Simulation summary

Crystal	Symmetry	Case	Method	Result
V5GaAl2	I4/mmm	-	DFT-PBEsol	near-Fermi-level density of states (DOS, window half-width ≈ 0.2 eV) 0.864 states/eV per atom
Hf5ScC6	-	(010)-oriented slab, ≈10-Å-thick layer, film plane {110} in the underlying cubic frame, outermost Hf exchanged for Zr	DFT-PBEsol	near-Fermi-level density of states (DOS, window half-width ≈ 0.2 eV) 0.360 states/eV per atom
Zn3Ni2IrLa3	-	(10-10)-oriented slab, approximately 12 Å thick, indexed in the ordered unit cell, with Pr on the outermost La sites	DFT-PBEsol	near-Fermi-level density of states (DOS, window half-width ≈ 0.2 eV) 1.357 states/eV per atom; electron spin polarization in an energy window around E_F 52.25 %; highest spin moment of any atom 2.126 Bohr magnetons
monoclinic Sn2Au3Sr	C2/m	(110) surface, 9.2-Å-thick slab	DFT (LDA)	near-Fermi-level density of states (DOS, window half-width ≈ 0.2 eV) 0.333 states/eV per atom
hexagonal Sn2RuLa6	P-62m	-	DFT-PBEsol	near-Fermi-level density of states (DOS, window half-width ≈ 0.2 eV) 1.257 states/eV per atom
tetragonal Ru3Nb	I4/mmm	(100) surface, 3.8-Å-thick slab	DFT (LDA)	near-Fermi-level density of states (DOS, window half-width ≈ 0.2 eV) 1.759 states/eV per atom
rhombohedral SnZn3Y4	R-3m	(10-10) surface, 7.3-Å-thick slab	DFT-HSE06	near-Fermi-level density of states (DOS, window half-width ≈ 0.2 eV) 0.657 states/eV per atom
monoclinic InAg2Se2S	Cc	(010) surface, 18.7-Å-thick slab	SCAN+rVV10	near-Fermi-level density of states (DOS, window half-width ≈ 0.2 eV) 0.620 states/eV per atom
tetragonal V7Ge	I4/mmm	-	DFT-PBEsol	near-Fermi-level density of states (DOS, window half-width ≈ 0.2 eV) 1.380 states/eV per atom; Voigt–Reuss–Hill shear modulus 54.27 GPa; Hill-averaged Young's modulus 149.0 GPa; C11 273.3 GPa; C12 152.2 GPa; C13 158.8 GPa
SrNiGe2	Cmmm	-	DFT-r2SCAN	near-Fermi-level density of states (DOS, window half-width ≈ 0.2 eV) 0.469 states/eV per atom
monoclinic InPdCa4	C2/c	(001) surface, 11.2-Å-thick slab	DFT-HSE06	near-Fermi-level density of states (DOS, window half-width ≈ 0.2 eV) 0.469 states/eV per atom
tetragonal AuPd4Nb5	P4/mmm	(101) surface, 11.1-Å-thick slab	DFT-PBEsol	near-Fermi-level density of states (DOS, window half-width ≈ 0.2 eV) 0.949 states/eV per atom
tetragonal Co2CaSiP	I4mm	(100) surface, 5.7-Å-thick slab	DFT-PBEsol	near-Fermi-level density of states (DOS, window half-width ≈ 0.2 eV) 0.678 states/eV per atom
PdCrO4	I41md	(100) surface, 9.5 Å film	DFT-r2SCAN	near-Fermi-level density of states (DOS, window half-width ≈ 0.2 eV) 0.261 states/eV per atom; electron spin polarization in an energy window around E_F 92.67 %; highest spin moment of any atom 1.863 Bohr magnetons
hexagonal InAuY	P-62m	(10-10) surface, 13.2-Å-thick slab	DFT-PBEsol	near-Fermi-level density of states (DOS, window half-width ≈ 0.2 eV) 0.667 states/eV per atom
FePd2Au	P4/mmm	(110) surface, 7.8 Å film	vdW-DF-cx	near-Fermi-level density of states (DOS, window half-width ≈ 0.2 eV) 0.748 states/eV per atom; electron spin polarization in an energy window around E_F -62.78 %; highest spin moment of any atom 3.154 Bohr magnetons